Calculated properties

Formula  Symmetry  Method  Single-crystal elastic constant C11 [GPa]  Single-crystal elastic constant C12 [GPa]  Single-crystal elastic constant C13 [GPa]  Single-crystal elastic constant C22 [GPa]  Single-crystal elastic constant C23 [GPa]  Single-crystal elastic constant C33 [GPa]
Al3BaIr2  Cmcm  r2SCAN meta-GGA  138  92.7  49.4  167  85.8  273